Compound; Symmetry; Case; Method; Remark; Result
GaAlSe2; -; sheet; N12; doubtful; ionization potential (IP) 5.21 eV
L12 ScRh3; -; (311) slab, 5.8 Å thick layer; HISS; -; DOS within ~0.2 eV of EF 0.522 states/eV per atom
BiGaO3; Pcca; Zr substituting for Bi, 1 in 8; r²SCAN+D3(BJ); -; "total spin moment ms of the cell 1 μB; highest spin moment of any atom 0.116 μB"
bridgmanite (magnesium metasilicate); Pnma, #62; substitutional sulfur impurity at the oxygen site (4-fold site), 1 of 24 replaced; HSE06; -; substitutional energy 6.47 eV
anticotunnite dimagnesium silicide; -; substitutional cadmium impurity at the magnesium site (13-fold site), 1 of 32 replaced; HSE06; doubtful: it includes the strain energy of another functional's geometry; substitutional energy 0.67 eV
Mg2Al2Se3Te2; P-3m1, #164; 2D sheet, 2 monolayers; HISS; -; effective mass of electrons 0.26 m₀
manganese titanium sulfide (Mn2TiS4); C2/m, #12; (010) slab, 8.2 Å thick layer; PBEsol; -; "mean distance to the closest neighbouring atom 2.277 Å; height difference between the highest and lowest nuclei in the film 7.492 Å; shortest nearest-neighbor distance 2.215 Å"
intermetallic Ti2AgCu3; P3m1, #156; (11-20) slab, 4.0 Å thick layer; PBEsol; -; DOS within ~0.2 eV of EF 0.961 states/eV per atom
yttrium zinc germanide (Y2ZnGe); C2/m, #12; -; PET-OMat-S (machine-learned potential); -; K0 66 GPa
lithium manganese iridium oxide (LiMnIrO6); P312, #149; -; r²SCAN; doubtful; "a-axis length 4.974 Å; unit-cell edge length c 4.461 Å; density 6.081 g/cc; mean distance to the closest neighbouring atom 1.910 Å; shortest nearest-neighbor distance 1.873 Å"
manganese cobalt sulfide (MnCoS2); P-4m2, #115; -; r²SCAN+D3(BJ); -; ΔHf -0.51 eV per atom
SrAuP; Cmc21; -; r²SCAN; -; "mh* (harmonic average over directions) 0.145 m₀; arithmetic mean of the Voigt and Reuss shear moduli 22.51 GPa; E_Hill 57.92 GPa; polycrystalline Poisson's ratio ν (Hill average) 0.287; aggregate compressional wave velocity VP 3.282 km s⁻¹"
Al4PAsSb2; P3m1, #156; neutral antimony monovacancy (site 2 of 2), supercell of 32 atoms; MVS; doubtful; "total spin moment ms of the cell 1.038 μB; highest spin moment of any atom 0.083 μB"
Au2Cu; I4/mmm; Hg substituting for Au, 1 in 18; r²SCAN; -; DOS within ~0.4 eV of EF 0.267 states/eV per atom
CuMoO4-III; P-1; Co substituting for Cu, 1 in 4; r²SCAN; not the ground state; "a-axis length 4.681 Å; cell parameter along the b axis 4.879 Å; unit-cell edge length c 5.791 Å; mean dopant–neighbour distance over the 4 closest atoms 2.000 Å; relative variation of the volume per atom -1.682 %"
zinc cadmium mercury sulfide (ZnCd3Hg2S6); P1, #1; -; PET-OMat-S (machine-learned potential); -; ΔHf -0.49 eV per atom
intermetallic ZrPd2Cu; Pmmn, #59; (100) slab, 6.8 Å thick layer; vdW-DF3-opt1; doubtful: it includes the strain energy of another functional's geometry; surface energy per unit area 1.81 J/m^2
Y2CI2; -; 2D sheet; r²SCAN; -; EA 4.48 eV
Ti8Pd2CoCu; C2/m; -; MACE-MPA-0 (machine-learned potential); -; K0 149 GPa
Pd8Au2Te; C2/m; -; BLYP; doubtful: it includes the strain energy of another functional's geometry; ΔHf 0.00 eV per atom
β-chromium heminitride; P-31m, #162; -; HSE06; -; DOS within ~0.4 eV of EF 0.668 states/eV per atom
indium chromium sulfide (InCrS3); -; neutral sulfur monovacancy (next to 1 Cr and 2 In) in a sheet, 20-atom cell, chemical potentials of the pure elements; HSE06; -; formation energy 1.83 eV
intermetallic Sc4Rh5In; P4/mmm, #123; neutral rhodium monovacancy (next to 6 Rh and 8 Sc), 40-atom cell, chemical potentials of the pure elements; AM05; doubtful: it includes the strain energy of another functional's geometry; formation energy 2.59 eV
Ag2ZnIn; I4/mmm; (100) surface, 6.2 Å film; r²SCAN; -; surface energy per unit area 0.86 J/m^2